First-principles data

* single Re_ad on clean NiSi(010) (standard Pnma setting, b shorter than a and c): r²SCAN+rVV10 (remark: probably depends on the cell's size; the thin slab distorts; the surface is metastable, as it has a lower form) distance to the nearest Si atom (at its lowest site) 2.31 Å, height above the clean surface's outermost atom (at its lowest site) 0.54 Å, Bader charge (at its lowest site) -0.79 e, magnitude of its Hirshfeld spin moment (at its lowest site) 0.00 μB